r2SCAN+rVV10 run on substrate-free ZrO₂ film with a thickness of 5 cation layers, cut parallel to the (111) plane of the polar Pca21 crystal, polar c axis, 1×2 supercell, 3 F⁻ adsorbed on the positive surface and as many O replaced by F on the negative surface per 92 Å² cell (remark: not checked against measurements) finished: effective coordination number in cation layer 1 (counted from the polarization's positive face) = 5.8, effective coordination number in cation layer 2 (counted from the polarization's positive face) = 6.9, effective coordination number in cation layer 3 (counted from the polarization's positive face) = 6.7, effective coordination number in cation layer 4 (counted from the polarization's positive face) = 6.7, effective coordination number in cation layer 5 (counted from the polarization's positive face) = 5.9
r2SCAN+rVV10 run on vacuum-separated Hf₀.₅Zr₀.₅O₂ (100) slab containing 6 cation layers and constructed from the monoclinic structure (space group P21/c), Hf and Zr ordered on alternate planes, bare slab biaxially strained by +1.5% (remark: not checked against measurements) finished: effective coordination number in cation layer 1 (counted from the surface, mean of both faces) = 5.1, effective coordination number in cation layer 2 (counted from the surface, mean of both faces) = 6.6, effective coordination number in cation layer 3 (counted from the surface, mean of both faces) = 6.7
r2SCAN+rVV10 run on a free-standing (101) film of 8 cation layers cut from polar orthorhombic (Pca21) HfO2, polar axis c, with 1 × (OH⁻ added on the positive face and H⁺ added on the negative face) per 36 Å² cell (remark: not checked against measurements) finished: effective coordination number in cation layer 1 (counted from the polarization's positive face) = 5.3, effective coordination number in cation layer 2 (counted from the polarization's positive face) = 6.8, effective coordination number in cation layer 3 (counted from the polarization's positive face) = 6.8, effective coordination number in cation layer 4 (counted from the polarization's positive face) = 6.7, effective coordination number in cation layer 5 (counted from the polarization's positive face) = 6.8, effective coordination number in cation layer 6 (counted from the polarization's positive face) = 6.8
r2SCAN+rVV10 run on anatase TiO₂ (112) (bulk I41/amd, free-standing slab, 6 cation layers), adsorbate-free (remark: not checked against measurements) finished: effective coordination number in cation layer 1 (counted from the surface, mean of both faces) = 4.2, effective coordination number in cation layer 2 (counted from the surface, mean of both faces) = 5.9, effective coordination number in cation layer 3 (counted from the surface, mean of both faces) = 5.9